compound, space group, theory, remark, result
Pb2ZrTiO6 (PZT 50/50), Pmm2, r²SCAN, doubtful, electron band mass 1.15 m₀
NbTiSi4, Amm2, AM05, doubtful: it includes the strain energy of another functional's geometry, formation energy from the elements -0.63 eV atom⁻¹